Computed values

mBEEF predicts that a neutral missing indium atom (site 4 of 4) in ordered InP0.75As0.25 (space group P3m1, no. 156) (vs. pure elements, 32 atoms/cell) (remark: doubtful: it includes the strain energy of another functional's geometry) has an E_form of 4.50 eV.
HSE06 predicts that a neutral hydrogen interstitial defect in Ag6TeO8 (space group R-3, no. 148) (30 atoms/cell) has a D(E) averaged from about 0.4 eV below to about 0.4 eV above EF of 0.241 states/eV per atom.
HSE06+D3(BJ) predicts that bismuth incorporated on the platinum sublattice (site 3 of 4) in SnPt4S7Se3 (space group P3m1, no. 156) (1 out of 12) (remark: doubtful: it includes the strain energy of another functional's geometry) has a substitution energy of 1.78 eV.
PBEsol predicts that silicon incorporated on the arsenic sublattice in Ga6N2P3As (space group P3m1, no. 156) (1 out of 4) has a substitution energy of 0.82 eV.